RbFeIrAs2 (I-4m2), 193Ir Mössbauer spectrum by r2SCAN → iridium quadrupole splitting Δ 1.87 mm/s, EFG V_zz (Ir) 12.1 ×10²¹ V/m², EFG asymmetry parameter η at the Ir site 0.01
TiNb14Ir (Cmmm, orthorhombic), 193Ir Mössbauer resonance by r2SCAN → iridium quadrupole splitting Δ 0.37 mm/s, EFG V_zz (Ir) 2.36 ×10²¹ V/m², EFG asymmetry parameter η at the Ir site 0.30
PdAu2Zn (P4/mmm, tetragonal), 197Au Mössbauer resonance by r2SCAN → gold quadrupole splitting Δ -1.51 mm/s, EFG V_zz (Au) -13.6 ×10²¹ V/m², EFG asymmetry parameter η at the Au site 0.53
Ta2NbAu (P4/mmm, tetragonal), 197Au Mössbauer resonance by r2SCAN → gold quadrupole splitting Δ -2.08 mm/s, EFG V_zz (Au) -19.6 ×10²¹ V/m², EFG asymmetry parameter η at the Au site 0.00
Rb4AgAuAs2 (C2/m, monoclinic), 197Au Mössbauer resonance by r2SCAN+rVV10 → gold quadrupole splitting Δ -5.46 mm/s, EFG V_zz (Au) -51.4 ×10²¹ V/m², EFG asymmetry parameter η at the Au site 0.10
Ba6PdAu (R-3, rhombohedral), 197Au Mössbauer resonance by r2SCAN → gold quadrupole splitting Δ 0.24 mm/s, EFG V_zz (Au) 2.30 ×10²¹ V/m², EFG asymmetry parameter η at the Au site 0.00
Ir2AuB2 (I4/mmm, tetragonal), 197Au Mössbauer resonance by r2SCAN → gold quadrupole splitting Δ 1.17 mm/s, EFG V_zz (Au) 11.1 ×10²¹ V/m², EFG asymmetry parameter η at the Au site 0.00
PrAu2Si2 (I4/mmm), 197Au Mössbauer spectrum by r2SCAN → gold quadrupole splitting Δ -1.26 mm/s, EFG V_zz (Au) -11.9 ×10²¹ V/m², EFG asymmetry parameter η at the Au site 0.00
Ni3Cu4Au2 (C2/m), 197Au Mössbauer spectrum by r2SCAN → gold quadrupole splitting Δ -0.37 mm/s, EFG V_zz (Au) -3.20 ×10²¹ V/m², EFG asymmetry parameter η at the Au site 0.75
BaIr2GeAs (I4mm, tetragonal), 193Ir Mössbauer resonance by r2SCAN → iridium quadrupole splitting Δ 1.48 mm/s, EFG V_zz (Ir) 9.57 ×10²¹ V/m², EFG asymmetry parameter η at the Ir site 0.17
La8Ir3PtTe4 (R-3m, rhombohedral), 193Ir Mössbauer resonance by r2SCAN+rVV10 → iridium quadrupole splitting Δ -1.22 mm/s, EFG V_zz (Ir) -7.88 ×10²¹ V/m², EFG asymmetry parameter η at the Ir site 0.04
Pd2CuAu (R3m, rhombohedral), 197Au Mössbauer resonance by r2SCAN → gold quadrupole splitting Δ 0.34 mm/s, EFG V_zz (Au) 3.20 ×10²¹ V/m², EFG asymmetry parameter η at the Au site 0.00
CaAuSi (Imm2), 197Au Mössbauer spectrum by r2SCAN → gold quadrupole splitting Δ 4.84 mm/s, EFG V_zz (Au) 45.4 ×10²¹ V/m², EFG asymmetry parameter η at the Au site 0.16
La2Ag2Au (Amm2, orthorhombic), 197Au Mössbauer resonance by r2SCAN → gold quadrupole splitting Δ 3.04 mm/s, EFG V_zz (Au) 25.7 ×10²¹ V/m², EFG asymmetry parameter η at the Au site 0.85
Ir2Ge3 (R-3c, rhombohedral), 193Ir Mössbauer resonance by r2SCAN → iridium quadrupole splitting Δ -3.72 mm/s, EFG V_zz (Ir) -24.1 ×10²¹ V/m², EFG asymmetry parameter η at the Ir site 0.00
BaAu2P (I-4m2, tetragonal), 197Au Mössbauer resonance by r2SCAN+rVV10 → gold quadrupole splitting Δ 5.20 mm/s, EFG V_zz (Au) 45.8 ×10²¹ V/m², EFG asymmetry parameter η at the Au site 0.66
Mn3Ir (P4/mmm), 193Ir Mössbauer spectrum by r2SCAN → iridium quadrupole splitting Δ -0.52 mm/s, EFG V_zz (Ir) -3.37 ×10²¹ V/m², EFG asymmetry parameter η at the Ir site 0.00
KAuPuSe3 (Cmcm, orthorhombic), 197Au Mössbauer resonance by r2SCAN+rVV10 → gold quadrupole splitting Δ -1.34 mm/s, EFG V_zz (Au) -12.5 ×10²¹ V/m², EFG asymmetry parameter η at the Au site 0.27
MgIrIn (Pmmm), 193Ir Mössbauer spectrum by r2SCAN → iridium quadrupole splitting Δ -3.05 mm/s, EFG V_zz (Ir) -18.2 ×10²¹ V/m², EFG asymmetry parameter η at the Ir site 0.75
YRh2Au (P4/mmm, tetragonal), 197Au Mössbauer resonance by r2SCAN → gold quadrupole splitting Δ -1.56 mm/s, EFG V_zz (Au) -14.7 ×10²¹ V/m², EFG asymmetry parameter η at the Au site 0.00
Ba4PdAu (P4/mmm, tetragonal), 197Au Mössbauer resonance by r2SCAN → gold quadrupole splitting Δ 0.33 mm/s, EFG V_zz (Au) 3.10 ×10²¹ V/m², EFG asymmetry parameter η at the Au site 0.00
Nb2AuAl (I4/mmm, tetragonal), 197Au Mössbauer resonance by r2SCAN → gold quadrupole splitting Δ -2.46 mm/s, EFG V_zz (Au) -23.2 ×10²¹ V/m², EFG asymmetry parameter η at the Au site 0.00
MoIrPt (Imm2, orthorhombic), 193Ir Mössbauer resonance by r2SCAN → iridium quadrupole splitting Δ 1.05 mm/s, EFG V_zz (Ir) 6.70 ×10²¹ V/m², EFG asymmetry parameter η at the Ir site 0.31
Ti3IrAl2C (Fd-3m), 193Ir Mössbauer spectrum by r2SCAN → iridium quadrupole splitting Δ 2.32 mm/s, EFG V_zz (Ir) 15.1 ×10²¹ V/m², EFG asymmetry parameter η at the Ir site 0.00
TlAuPSe2S (C2/m, monoclinic), 197Au Mössbauer resonance by r2SCAN+rVV10 → gold quadrupole splitting Δ -4.89 mm/s, EFG V_zz (Au) -45.9 ×10²¹ V/m², EFG asymmetry parameter η at the Au site 0.16
Ca2IrPdAl4 (Amm2, orthorhombic), 193Ir Mössbauer resonance by r2SCAN → iridium quadrupole splitting Δ 3.06 mm/s, EFG V_zz (Ir) 19.8 ×10²¹ V/m², EFG asymmetry parameter η at the Ir site 0.10
TaNi2Ir (Cmcm), 193Ir Mössbauer spectrum by r2SCAN → iridium quadrupole splitting Δ 2.20 mm/s, EFG V_zz (Ir) 12.8 ×10²¹ V/m², EFG asymmetry parameter η at the Ir site 0.85
Sc2CoAuC (P4/mmm, tetragonal), 197Au Mössbauer resonance by r2SCAN → gold quadrupole splitting Δ -0.18 mm/s, EFG V_zz (Au) -1.69 ×10²¹ V/m², EFG asymmetry parameter η at the Au site 0.00
PdCu9Au2 (P4/mmm), 197Au Mössbauer spectrum by r2SCAN → gold quadrupole splitting Δ -0.11 mm/s
RhPt2Au (P4/mmm, tetragonal), 197Au Mössbauer resonance by r2SCAN → gold quadrupole splitting Δ 0.19 mm/s, EFG V_zz (Au) 1.78 ×10²¹ V/m², EFG asymmetry parameter η at the Au site 0.00
Zr4IrBi2 (I4/mcm), 193Ir Mössbauer spectrum by r2SCAN → iridium quadrupole splitting Δ -0.56 mm/s, EFG V_zz (Ir) -3.65 ×10²¹ V/m², EFG asymmetry parameter η at the Ir site 0.00
Rh2AuBi2 (P4/mbm, tetragonal), 197Au Mössbauer resonance by r2SCAN → gold quadrupole splitting Δ 2.08 mm/s, EFG V_zz (Au) 19.6 ×10²¹ V/m², EFG asymmetry parameter η at the Au site 0.00